Relaxed structures from a DFT study of In on Ga's site at the P core of the perfect 60° dislocation in GaP (F-43m)

They can include metastable forms and reference structures, such as a clean host or a free molecule. Learned potentials proposed many of the starting structures, and made any amorphous part.

The defect in the dipole's cell (Ga287InP288), relaxed in r2SCAN:
576
Lattice="18.2202 -18.9769 -0.8794 21.7806 18.9769 0.4988 0 0 15.4207" pbc="T T T"
P 23.85 -0.409 -0.226
P 22.121 -3.558 0.002
Ga 17.619 -2.763 -0.014
Ga 24.336 -2.751 0.006
P 20.068 -6.717 0.145
Ga 22.284 -5.926 0.126
P 15.472 -3.604 0.069
P 19.855 -16.207 0.191
Ga 15.507 -15.415 0.244
Ga 22.147 -15.408 0.188
P 22.301 -13.033 0.218
Ga 24.569 -12.256 0.245
Ga 17.869 -12.246 0.244
P 17.909 -9.884 0.245
P 24.62 -9.863 0.218
Ga 20.123 -9.083 0.203
P 26.88 -6.64 0.191
Ga 15.638 -5.951 0.202
P 29.165 -3.287 0.176
P 15.654 -13.056 0.301
Ga 26.877 -9.064 0.255
Ga 29.132 -5.751 0.255
P 10.703 -0.676 0.325
Ga 13.529 -9.118 0.358
P 13.473 -6.791 0.36
Ga 11.202 -2.946 0.401
P 11.332 -9.896 0.48
Ga 31.619 -2.629 0.469
Ga 9.114 -6.143 0.592
P 38.876 -0.417 0.639
P 6.887 -6.785 0.693
P 9.108 -3.859 0.715
P 32.245 -0.308 0.704
Ga 34.558 0.429 0.665
Ga 4.981 -2.748 0.84
P 35.064 2.761 0.803
Ga 33.123 6.77 0.921
P 5.51 -0.425 1.033
Ga 1.151 0.427 1.019
Ga 30.907 3.816 0.963
P 30.898 6.11 1.02
Ga 7.858 0.301 1.079
P 8.487 2.637 1.113
P 28.749 3.01 1.116
Ga 28.669 9.88 1.122
Ga 10.912 3.323 1.234
P 10.881 5.781 1.213
Ga 26.499 6.81 1.196
P 13.133 9.09 1.233
P 26.463 9.133 1.215
P 24.338 5.954 1.306
Ga 13.127 6.664 1.283
P 19.875 9.083 1.33
Ga 15.388 9.881 1.304
Ga 22.091 9.889 1.306
P 22.146 12.25 1.335
P 15.449 12.274 1.309
Ga 24.363 13.068 1.295
P 15.625 2.731 1.412
Ga 17.838 3.548 1.44
Ga 24.463 3.605 1.364
P 17.696 5.919 1.36
Ga 19.912 6.717 1.356
Ga 17.72 13.038 1.352
P 17.912 15.407 1.413
P 24.532 15.424 1.374
Ga 20.197 16.216 1.421
P 13.873 -0.51 1.499
P 22.315 2.757 1.452
Ga 16.018 0.373 1.597
P 20.528 -0.416 1.678
P 27.16 -0.333 1.701
Ga 22.695 0.411 1.662
P 18.76 -3.568 1.935
Ga 20.945 -2.763 1.9
P 25.573 -3.505 1.977
Ga 14.354 -2.809 1.981
Ga 27.827 -2.65 2.031
Ga 29.07 0.876 1.959
Ga 18.789 -15.401 2.126
Ga 21.194 -12.241 2.146
P 21.244 -9.868 2.134
Ga 23.481 -9.077 2.135
P 16.748 -6.739 2.13
P 23.446 -6.697 2.071
Ga 18.937 -5.928 2.065
Ga 25.683 -5.889 2.095
P 16.541 -16.229 2.16
P 18.954 -13.037 2.165
Ga 14.602 -12.238 2.242
P 27.997 -9.91 2.2
Ga 16.812 -9.09 2.177
P 30.265 -6.61 2.212
P 14.617 -9.9 2.271
Ga 12.38 -6.039 2.309
P 12.269 -3.722 2.305
Ga 10.232 -9.163 2.432
Ga 32.554 -5.881 2.352
P 32.71 -3.493 2.404
P 10.209 -6.861 2.492
Ga 35.057 -2.749 2.466
Ga 5.847 -5.965 2.643
P 35.564 -0.413 2.584
Ga 37.85 0.407 2.575
P 5.935 -3.627 2.742
Ga 8.15 -2.972 2.674
Ga 31.359 0.696 2.673
Ga 34.103 3.645 2.749
P 34.179 5.972 2.828
P 2.199 -0.396 2.931
P 31.9 2.967 2.86
P 8.773 -0.706 3.014
Ga 4.492 0.416 2.96
P 5.011 2.755 2.995
Ga 7.363 3.483 3.033
Ga 29.806 6.839 2.971
P 29.776 9.145 3.028
Ga 27.651 3.766 3.065
P 7.465 5.882 3.052
P 27.61 6.076 3.107
Ga 9.751 6.632 3.121
Ga 12.008 9.93 3.141
P 12.172 2.612 3.197
P 14.303 5.89 3.232
Ga 23.23 6.742 3.238
P 16.519 9.083 3.239
P 23.186 9.096 3.226
Ga 25.38 9.915 3.158
P 25.415 12.256 3.207
Ga 12.621 0.238 3.312
P 25.572 2.809 3.297
Ga 14.408 3.498 3.299
P 21.039 5.927 3.288
Ga 16.542 6.7 3.274
Ga 18.759 9.871 3.258
P 18.823 12.242 3.276
Ga 21.064 13.045 3.272
P 21.258 15.408 3.336
Ga 23.506 16.242 3.317
P 19.002 2.754 3.391
Ga 21.188 3.566 3.365
P 17.199 -0.423 3.57
P 23.851 -0.408 3.63
Ga 19.37 0.4 3.568
Ga 25.981 0.485 3.583
Ga 17.622 -2.764 3.843
P 15.475 -3.605 3.926
P 22.12 -3.556 3.858
Ga 24.336 -2.751 3.861
P 19.854 -16.207 4.046
Ga 22.143 -15.408 4.046
P 20.068 -6.717 4.001
P 26.879 -6.643 4.046
Ga 22.283 -5.923 3.981
P 29.164 -3.289 4.03
Ga 15.506 -15.414 4.1
P 22.3 -13.034 4.073
Ga 24.572 -12.271 4.092
Ga 17.868 -12.245 4.1
P 17.907 -9.884 4.101
P 24.621 -9.872 4.069
Ga 20.123 -9.083 4.059
Ga 26.876 -9.068 4.108
Ga 15.64 -5.951 4.059
Ga 29.131 -5.753 4.109
P 10.672 -0.658 4.137
P 15.653 -13.055 4.157
Ga 13.531 -9.123 4.215
P 13.477 -6.797 4.219
Ga 11.189 -2.929 4.246
P 11.335 -9.901 4.335
Ga 31.617 -2.63 4.324
Ga 9.11 -6.135 4.441
P 6.886 -6.783 4.546
P 38.887 -0.417 4.49
Ga 34.552 0.43 4.521
P 9.1 -3.847 4.561
P 32.241 -0.308 4.56
Ga 4.982 -2.748 4.695
P 35.063 2.761 4.659
Ga 30.907 3.814 4.818
Ga 33.125 6.766 4.777
P 5.515 -0.427 4.888
Ga 7.863 0.3 4.9
Ga 1.168 0.425 4.864
P 30.898 6.109 4.875
P 8.488 2.635 4.964
P 28.749 3.008 4.971
Ga 28.67 9.882 4.977
Ga 10.912 3.319 5.087
P 10.881 5.778 5.067
Ga 13.125 6.662 5.138
Ga 26.499 6.811 5.051
P 13.132 9.089 5.088
P 26.463 9.134 5.07
Ga 24.463 3.605 5.219
P 17.695 5.919 5.214
P 24.338 5.954 5.161
Ga 19.912 6.716 5.21
P 19.874 9.083 5.185
Ga 15.388 9.88 5.158
Ga 22.09 9.889 5.161
P 22.146 12.25 5.19
P 15.45 12.273 5.164
Ga 17.721 13.038 5.206
Ga 24.363 13.068 5.15
P 24.532 15.424 5.228
P 15.623 2.731 5.266
P 22.315 2.757 5.307
Ga 17.837 3.547 5.294
P 17.914 15.407 5.266
Ga 20.201 16.217 5.274
P 13.87 -0.511 5.351
Ga 16.016 0.372 5.449
P 20.529 -0.416 5.534
Ga 22.696 0.411 5.517
P 27.16 -0.334 5.556
P 18.761 -3.568 5.792
P 25.573 -3.505 5.832
Ga 14.35 -2.809 5.833
Ga 20.946 -2.763 5.757
Ga 29.07 0.876 5.819
P 23.446 -6.697 5.923
Ga 18.937 -5.928 5.921
Ga 25.683 -5.889 5.949
Ga 27.827 -2.65 5.886
P 16.542 -16.229 6.014
Ga 18.789 -15.401 5.981
P 18.954 -13.037 6.02
Ga 21.194 -12.241 6.001
P 21.244 -9.868 5.988
Ga 16.812 -9.09 6.034
Ga 23.481 -9.077 5.984
P 16.749 -6.738 5.987
Ga 14.602 -12.239 6.1
P 14.618 -9.901 6.129
P 27.997 -9.911 6.054
P 30.265 -6.61 6.067
P 12.262 -3.716 6.148
Ga 12.377 -6.034 6.159
Ga 32.554 -5.881 6.206
Ga 10.232 -9.165 6.283
P 10.209 -6.863 6.337
P 32.71 -3.493 6.258
Ga 35.058 -2.749 6.319
P 35.565 -0.414 6.435
Ga 37.851 0.407 6.422
Ga 5.845 -5.967 6.498
Ga 8.143 -2.974 6.524
Ga 31.359 0.697 6.531
P 5.93 -3.63 6.597
Ga 34.103 3.646 6.606
P 31.9 2.967 6.716
P 34.178 5.972 6.686
P 8.771 -0.708 6.835
P 2.199 -0.396 6.785
Ga 4.493 0.414 6.813
P 5.011 2.753 6.85
Ga 29.806 6.838 6.826
Ga 7.364 3.481 6.885
Ga 27.651 3.766 6.92
P 7.465 5.881 6.905
P 29.776 9.145 6.882
P 27.61 6.075 6.961
Ga 9.751 6.631 6.974
Ga 12.008 9.93 6.995
Ga 25.379 9.914 7.013
P 12.173 2.613 7.052
P 14.303 5.891 7.087
P 21.039 5.927 7.142
Ga 16.542 6.7 7.129
Ga 23.23 6.742 7.093
P 16.519 9.083 7.094
P 23.186 9.095 7.08
Ga 18.759 9.871 7.113
P 18.823 12.242 7.13
P 25.413 12.254 7.061
Ga 21.064 13.045 7.126
Ga 12.624 0.24 7.166
P 19.002 2.754 7.245
P 25.572 2.809 7.152
Ga 14.409 3.498 7.154
Ga 21.188 3.566 7.22
P 21.257 15.408 7.191
Ga 23.506 16.241 7.171
P 17.198 -0.422 7.423
Ga 19.369 0.4 7.422
Ga 25.981 0.485 7.439
P 23.851 -0.409 7.485
P 22.121 -3.558 7.713
Ga 17.62 -2.763 7.697
Ga 24.336 -2.751 7.717
Ga 22.284 -5.926 7.836
P 15.472 -3.603 7.781
P 19.855 -16.207 7.9
Ga 22.147 -15.408 7.902
P 22.301 -13.033 7.927
Ga 24.569 -12.256 7.937
P 24.62 -9.863 7.92
Ga 20.124 -9.083 7.914
P 20.069 -6.717 7.856
P 26.88 -6.64 7.9
Ga 15.638 -5.95 7.914
P 29.165 -3.287 7.885
Ga 15.507 -15.415 7.955
P 15.654 -13.057 8.013
Ga 17.869 -12.246 7.955
P 17.909 -9.884 7.956
Ga 26.877 -9.064 7.961
Ga 29.132 -5.751 7.964
P 10.667 -0.664 7.962
Ga 13.529 -9.118 8.069
P 13.473 -6.792 8.072
Ga 11.184 -2.933 8.094
P 11.332 -9.895 8.192
Ga 31.619 -2.63 8.179
Ga 9.111 -6.148 8.288
P 38.877 -0.417 8.34
P 6.884 -6.787 8.4
P 9.1 -3.865 8.4
P 32.245 -0.308 8.415
Ga 34.558 0.429 8.375
P 35.064 2.761 8.514
Ga 4.979 -2.75 8.55
Ga 33.123 6.771 8.633
P 5.512 -0.429 8.742
Ga 7.86 0.301 8.722
Ga 1.152 0.426 8.71
Ga 30.907 3.816 8.674
P 30.898 6.111 8.731
P 8.49 2.636 8.818
P 28.749 3.01 8.827
Ga 28.668 9.878 8.831
Ga 10.915 3.322 8.943
P 10.882 5.781 8.922
Ga 26.498 6.809 8.906
P 13.133 9.09 8.943
P 26.462 9.131 8.924
P 24.337 5.953 9.016
Ga 13.127 6.664 8.993
P 19.874 9.083 9.04
Ga 15.388 9.881 9.013
Ga 22.09 9.888 9.016
P 22.145 12.249 9.045
P 15.449 12.274 9.019
Ga 24.362 13.066 9.005
P 15.625 2.733 9.12
Ga 17.838 3.548 9.149
Ga 24.463 3.604 9.074
P 17.696 5.919 9.069
Ga 19.912 6.717 9.065
Ga 17.72 13.038 9.061
P 17.912 15.407 9.12
P 24.53 15.422 9.083
Ga 20.197 16.215 9.127
P 13.869 -0.507 9.205
P 22.314 2.756 9.162
Ga 16.016 0.374 9.303
P 20.527 -0.417 9.389
P 27.161 -0.333 9.412
Ga 22.695 0.41 9.373
P 18.759 -3.568 9.647
Ga 20.945 -2.764 9.611
P 25.574 -3.505 9.687
Ga 14.346 -2.806 9.688
Ga 27.827 -2.649 9.741
Ga 29.071 0.876 9.671
Ga 18.79 -15.403 9.836
P 21.245 -9.868 9.844
Ga 23.483 -9.08 9.841
P 16.747 -6.738 9.841
P 23.448 -6.698 9.78
Ga 18.937 -5.928 9.776
Ga 25.684 -5.889 9.804
P 16.543 -16.23 9.87
P 18.956 -13.039 9.875
Ga 21.196 -12.24 9.856
P 27.999 -9.902 9.908
Ga 16.812 -9.09 9.888
P 30.266 -6.606 9.921
Ga 14.602 -12.238 9.954
P 14.617 -9.899 9.982
Ga 12.374 -6.03 10.014
P 12.257 -3.711 10.002
Ga 10.23 -9.156 10.142
Ga 32.556 -5.879 10.061
P 32.711 -3.492 10.113
P 10.203 -6.852 10.199
Ga 35.059 -2.749 10.175
P 35.568 -0.414 10.292
Ga 37.855 0.406 10.281
Ga 5.843 -5.971 10.351
Ga 8.147 -3.003 10.365
Ga 31.361 0.697 10.385
P 5.927 -3.635 10.452
Ga 34.103 3.646 10.461
P 34.178 5.973 10.54
P 8.802 -0.758 10.597
P 2.174 -0.397 10.629
Ga 4.457 0.415 10.649
P 31.9 2.967 10.571
P 5.019 2.753 10.707
Ga 7.369 3.522 10.724
P 7.463 5.911 10.749
Ga 29.806 6.84 10.682
P 29.775 9.147 10.738
Ga 27.651 3.767 10.775
P 27.61 6.077 10.817
Ga 9.756 6.644 10.827
Ga 12.011 9.935 10.85
P 12.178 2.618 10.909
P 14.306 5.895 10.943
Ga 23.229 6.741 10.948
P 16.52 9.085 10.949
P 23.184 9.094 10.936
Ga 25.378 9.912 10.868
P 25.411 12.251 10.917
Ga 12.625 0.24 11.024
P 25.572 2.809 11.008
Ga 14.412 3.501 11.008
P 21.038 5.926 10.998
Ga 16.544 6.702 10.983
Ga 18.759 9.871 10.967
P 18.822 12.242 10.985
Ga 21.062 13.044 10.981
P 21.252 15.406 11.045
Ga 23.498 16.238 11.023
P 19.001 2.754 11.101
Ga 21.187 3.565 11.075
P 17.195 -0.422 11.278
P 23.851 -0.409 11.34
Ga 19.367 0.399 11.278
Ga 25.981 0.485 11.294
P 15.47 -3.603 11.634
P 22.121 -3.558 11.568
Ga 17.618 -2.763 11.552
Ga 24.336 -2.751 11.572
P 20.068 -6.717 11.711
Ga 22.284 -5.926 11.692
P 29.165 -3.287 11.741
P 19.857 -16.208 11.756
Ga 15.507 -15.415 11.81
Ga 22.147 -15.408 11.754
P 22.302 -13.034 11.783
Ga 24.572 -12.263 11.802
Ga 17.87 -12.246 11.81
P 17.909 -9.885 11.811
P 24.622 -9.867 11.78
Ga 20.124 -9.083 11.769
Ga 26.877 -9.064 11.819
P 26.88 -6.641 11.756
Ga 15.637 -5.95 11.768
Ga 29.133 -5.751 11.82
P 10.659 -0.661 11.803
P 15.654 -13.056 11.868
Ga 13.529 -9.118 11.924
P 13.472 -6.791 11.925
P 11.332 -9.895 12.046
Ga 11.187 -2.926 11.952
Ga 31.62 -2.629 12.035
Ga 9.108 -6.127 12.155
P 38.884 -0.417 12.2
Ga 34.557 0.429 12.231
P 6.885 -6.782 12.257
P 9.095 -3.838 12.274
P 32.245 -0.308 12.27
Ga 4.947 -2.784 12.405
P 35.064 2.761 12.369
Ga 30.907 3.816 12.529
Ga 33.123 6.771 12.487
P 5.374 -0.469 12.595
Ga 1.163 0.425 12.574
In 7.827 0.353 12.603
P 30.898 6.11 12.586
P 8.532 2.797 12.677
P 28.749 3.01 12.682
Ga 28.67 9.883 12.688
Ga 10.947 3.372 12.798
P 10.897 5.814 12.778
Ga 13.138 6.682 12.848
Ga 26.499 6.811 12.761
P 13.139 9.102 12.799
P 26.463 9.134 12.78
Ga 24.463 3.605 12.93
P 17.694 5.918 12.925
P 24.338 5.954 12.872
Ga 19.911 6.715 12.921
P 19.872 9.08 12.896
Ga 15.393 9.887 12.869
Ga 22.087 9.883 12.871
P 22.138 12.243 12.9
P 15.452 12.278 12.875
Ga 17.723 13.04 12.917
Ga 24.352 13.055 12.861
P 24.507 15.406 12.94
P 15.623 2.732 12.977
P 22.315 2.757 13.017
Ga 17.836 3.547 13.005
P 17.914 15.408 12.977
Ga 20.2 16.216 12.984
P 13.865 -0.509 13.061
P 20.527 -0.416 13.244
Ga 16.013 0.374 13.159
Ga 22.695 0.41 13.227
P 27.161 -0.333 13.267
P 18.759 -3.568 13.501
P 25.573 -3.505 13.543
Ga 14.348 -2.808 13.543
Ga 20.944 -2.764 13.466
Ga 29.071 0.876 13.528
P 23.448 -6.698 13.635
Ga 18.936 -5.928 13.63
Ga 27.827 -2.649 13.597
P 16.543 -16.229 13.725
Ga 18.79 -15.403 13.691
P 18.956 -13.039 13.73
Ga 21.196 -12.24 13.711
P 21.245 -9.868 13.699
Ga 16.812 -9.09 13.743
Ga 23.483 -9.079 13.698
P 16.747 -6.738 13.696
Ga 25.684 -5.889 13.66
Ga 14.601 -12.238 13.808
P 14.617 -9.899 13.837
P 27.999 -9.902 13.766
P 30.266 -6.606 13.778
Ga 12.375 -6.03 13.869
Ga 32.556 -5.879 13.917
P 12.258 -3.712 13.858
Ga 10.231 -9.158 13.995
P 32.711 -3.491 13.969
Ga 35.059 -2.749 14.03
P 10.205 -6.855 14.053
P 35.568 -0.414 14.147
Ga 37.855 0.406 14.137
Ga 5.848 -5.965 14.21
Ga 31.361 0.697 14.241
P 5.935 -3.627 14.309
Ga 8.154 -2.977 14.255
Ga 34.103 3.646 14.316
P 31.9 2.967 14.426
P 34.178 5.973 14.394
P 2.172 -0.396 14.508
Ga 4.455 0.417 14.541
Ga 29.806 6.84 14.536
P 5.018 2.753 14.557
Ga 7.369 3.521 14.614
Ga 27.651 3.767 14.63
P 7.463 5.91 14.627
P 29.776 9.147 14.593
P 8.806 -0.733 14.661
P 27.61 6.077 14.672
Ga 9.755 6.644 14.689
Ga 12.01 9.935 14.707
Ga 25.38 9.915 14.724
P 12.174 2.618 14.764
P 14.305 5.894 14.798
Ga 16.543 6.701 14.84
Ga 23.23 6.742 14.804
P 16.519 9.085 14.805
P 23.186 9.096 14.791
Ga 18.759 9.871 14.824
P 18.822 12.242 14.842
P 25.415 12.255 14.772
Ga 21.062 13.044 14.839
Ga 12.623 0.241 14.88
P 25.572 2.809 14.863
Ga 14.41 3.5 14.867
Ga 21.188 3.565 14.931
P 21.039 5.926 14.853
P 21.252 15.407 14.904
Ga 23.498 16.239 14.886
P 19.002 2.754 14.956
P 17.195 -0.422 15.133
Ga 19.368 0.4 15.132
Ga 25.98 0.485 15.149
